DFT results

crystal & symmetry & system & functional & remark & CBM effective mass [mₑ] & experimental value \\
\hline
monoclinic SrSnS2 & P2_1/m & - & DFT-r2SCAN & - & 0.32 & - \\
monoclinic Bi3InSb2Te9 & Cm & nanosheet, 1 layer & HSE06+D3(BJ) & doubtful & 0.65 & - \\
SrV2O6 & C2/c & - & DFT-PBEsol & - & 2.43 & - \\
rhombohedral Rb5CuBiSb & R3m & - & AM05 & - & 0.14 & - \\
monoclinic CuGaTeS & Cc & - & TASK & - & 0.17 & - \\
4H-AgI & P6_3mc & - & HISS & - & 0.26 & AgI (phase not stated): electron mass = 0.53 m_e (weighted average over directions) \\
monoclinic AlYO3 & C2/m & - & DFT-r2SCAN & - & 0.48 & - \\
rhombohedral LaBiPbSnO6 & R3 & - & mBJ & - & 1.03 & - \\